N12 predicts that the Y3Sb2Se(11-20) surface in P-3m1, No. 164 (t_film = 6.4 Å) has a DOS near EF (about ±0.2 eV) of 0.548 states/eV per atom.

DFT-r2SCAN predicts that a tellurium dopant on a sulfur site (Te_S) in a sheet of InGeS3 (with 16.7% tellurium) has a calculated largest energy gap near the Fermi level of 1.798 eV and a calculated HOMO-LUMO energy gap ΔEHL of 1.798 eV.

DFT-PBEsol gives Pd3NiCu2 in P4/mmm, No. 123 (remark: without LO-TO splitting) a highest phonon wavenumber at q = 0 (without LO–TO splitting) of 230 cm⁻¹.

r²SCAN-L gives a neutral In interstitial in In5AlN5As in P3m1 (36-atom cell, from the pure elements) (remark: doubtful: it includes the strain energy of another functional's geometry) a ΔEf of 1.30 eV.

HSE12s predicts that a slab model of the (10-10) surface of Hf2Si (with a thickness of about 12 Å) has a calculated energy band gap of 0.00 eV.

DFT-HSE06 gives the Rh2Co(10-10) surface in P-3m1, No. 164 (t_film = 9.1 Å) a work function of 4.55 eV.

DFT-r2SCAN gives the Ba3Al2Ge2(100) surface in Immm, No. 71 (t_film = 6.5 Å) a work function of 2.49 eV.

DFT-PBEsol gives the HfB(001) surface in Cmcm, No. 63 (t_film = 11.2 Å) a DOS near EF (about ±0.2 eV) of 0.599 states/eV per atom.

DFT-r2SCAN gives the KAsF6(001) surface in C2/m, No. 12 (t_film = 16.8 Å) a surface formation energy of 0.06 J m-2.

PET-OMAD-S (machine-learned potential) gives VAu3 in P4/nmm, No. 129 a formation energy of -0.01 eV per atom.

DFT (LDA) predicts that a neutral Cd vacancy (site 1 of 2) in Cd4SnSe5 in C2/m (30-atom cell, from the pure elements) (remark: doubtful: it includes the strain energy of another functional's geometry) has a ΔEf of 1.32 eV.

DFT-r2SCAN predicts that the (100) surface of Sc3Ir2Ga4 in C2/m (8.5 Å film) has a surface formation energy of 1.62 J m-2.